crystal; system; method; remark; ε(+5/+4) − E_VBM, a-In3GaZn2O8 [eV]
carbon substituting for oxygen near the interface of amorphous HfO2 on amorphous In3GaZn2O8; at a depth of 6.4 Å in amorphous In3GaZn2O8 from interface 2; HSE; "one site in one model; a metastable level; the glass itself may hold the carrier; includes a wider rearrangement of the stack; this method missed its lab check"; 0.35